1. a-GaZnO (Ga:Zn = 2:1), O atom (bonded to 1 Ga and 2 Zn; 2.01 Å from the defect) at interstitial H (charge -1; as a hydroxyl; nearest metals Ga at 2.5 Å, Zn at 2.6 Å, Ga at 2.7 Å, Zn at 2.7 Å and Zn at 2.9 Å): LAK on r²SCAN geometries (remark: such values missed their lab check; a learned potential made the glass; metals trap two of the electrons; includes a lasting rearrangement of the glass) quadrupole coupling C_Q of ¹⁷O 4.77 MHz
2. amorphous multicomponent oxide with In, Ga and Zn cations in a mole ratio of 1:4:1, O atom (bonded to 2 Ga and 1 Zn; 3.32 Å from the defect) at an O vacancy (charge 0; the missing O was bonded to 2 Ga and 1 Zn; nearest metals Ga at 1.5 Å, Ga at 1.6 Å, Zn at 2.7 Å, Ga at 3.0 Å and Ga at 3.5 Å): DFT-r2SCAN (remark: such values missed their lab check; a learned potential made the glass) quadrupole coupling C_Q of ¹⁷O 3.05 MHz, field-gradient asymmetry η 0.34
3. a-InGaO (In:Ga = 1:2), O atom (bonded to 1 In and 2 Ga; 3.91 Å from the defect) at interstitial H (charge -1; as a hydroxyl; nearest metals Ga at 2.5 Å, Ga at 2.6 Å, In at 2.6 Å, Ga at 2.8 Å and In at 2.8 Å): DFT-r2SCAN (remark: such values missed their lab check; a learned potential made the glass; metals trap two of the electrons, and in HSE06 such forms are almost never as stable as charge +1; includes a lasting rearrangement of the glass) quadrupole coupling C_Q of ¹⁷O 4.65 MHz, field-gradient asymmetry η 0.39
4. amorphous multicomponent oxide with In, Ga and Zn cations in a mole ratio of 3:2:1, O atom (bonded to 1 In and 2 Ga; 2.75 Å from the defect) at interstitial H (charge -1; as H on metal; nearest metals In at 1.8 Å, Ga at 2.0 Å, Zn at 2.0 Å, Ga at 2.8 Å and Ga at 3.1 Å): LAK on r²SCAN geometries (remark: such values missed their lab check; a learned potential made the glass; usually not the lowest form at this charge) quadrupole coupling C_Q of ¹⁷O 5.93 MHz